Simulation summary

Compound; Space group; Theory; Result
VCr2; I4/mmm; r2SCAN meta-GGA; "elastic tensor component C11 265 GPa; elastic tensor component C12 56.4 GPa; elastic tensor component C13 25.9 GPa; elastic tensor component C33 268 GPa; elastic tensor component C44 75.9 GPa; elastic tensor component C66 74.5 GPa"
Pd5AgAu4; P4/mmm; r2SCAN meta-GGA; "elastic tensor component C11 221 GPa; elastic tensor component C12 115 GPa; elastic tensor component C13 151 GPa; elastic tensor component C33 195 GPa; elastic tensor component C44 67.7 GPa; elastic tensor component C66 30.0 GPa"
Co3Ni; P6_3/mmc; r2SCAN meta-GGA; "elastic tensor component C11 391 GPa; elastic tensor component C12 172 GPa; elastic tensor component C13 120 GPa; elastic tensor component C33 446 GPa; elastic tensor component C44 99.9 GPa"
C10H5FO3; P-1; r²SCAN+rVV10; "elastic tensor component C45 -0.6 GPa; elastic tensor component C46 -3.6 GPa; elastic tensor component C56 -1.4 GPa"
MgInGaS4; I-4; r2SCAN meta-GGA; elastic tensor component C16 3.2 GPa
Sr2ScInTe5; Cmc2_1; r²SCAN+rVV10; "elastic tensor component C44 17.0 GPa; elastic tensor component C55 25.0 GPa; elastic tensor component C66 17.6 GPa"
CoAl12; Im-3; r2SCAN meta-GGA; "elastic tensor component C11 167 GPa; elastic tensor component C12 60.2 GPa; elastic tensor component C44 50.7 GPa"
C6H3Cl2OTl; P21/c; r²SCAN+rVV10; "elastic tensor component C11 17.6 GPa; elastic tensor component C12 8.9 GPa; elastic tensor component C13 10.2 GPa; elastic tensor component C22 31.7 GPa; elastic tensor component C23 13.5 GPa; elastic tensor component C33 16.4 GPa"
La2Ti2O5Se2; C2/m; r2SCAN meta-GGA; elastic tensor component C46 -5.5 GPa
YZrNi2; P2_1/m; r2SCAN meta-GGA; "elastic tensor component C11 145 GPa; elastic tensor component C12 96.5 GPa; elastic tensor component C13 84.2 GPa; elastic tensor component C22 151 GPa; elastic tensor component C23 82.5 GPa; elastic tensor component C33 137 GPa"
Ti2Nb3Cu2; C2/m; r2SCAN meta-GGA; "elastic tensor component C11 213 GPa; elastic tensor component C12 119 GPa; elastic tensor component C13 123 GPa; elastic tensor component C22 215 GPa; elastic tensor component C23 114 GPa; elastic tensor component C33 185 GPa"
Zr4Zn2In5; P2/m; r2SCAN meta-GGA; "elastic tensor component C11 175 GPa; elastic tensor component C12 56.0 GPa; elastic tensor component C13 61.5 GPa; elastic tensor component C22 156 GPa; elastic tensor component C23 74.1 GPa; elastic tensor component C33 168 GPa"
Ti3NbO8; P2/m; r²SCAN+U; "elastic tensor component C11 291 GPa; elastic tensor component C12 154 GPa; elastic tensor component C13 204 GPa; elastic tensor component C22 358 GPa; elastic tensor component C23 146 GPa; elastic tensor component C33 297 GPa"
Ta5W; Cmmm; r2SCAN meta-GGA; "elastic tensor component C44 73.8 GPa; elastic tensor component C55 65.5 GPa; elastic tensor component C66 70.9 GPa"
C9H12N2O3; P-1; r²SCAN+rVV10; "elastic tensor component C11 31.0 GPa; elastic tensor component C12 8.4 GPa; elastic tensor component C13 12.1 GPa; elastic tensor component C22 24.7 GPa; elastic tensor component C23 12.1 GPa; elastic tensor component C33 20.5 GPa"
ZrVI6; P-31m; r²SCAN+U+rVV10; "elastic tensor component C11 22.7 GPa; elastic tensor component C12 5.4 GPa; elastic tensor component C13 4.0 GPa; elastic tensor component C33 50.2 GPa; elastic tensor component C44 4.9 GPa; elastic tensor component C15 0.0 GPa"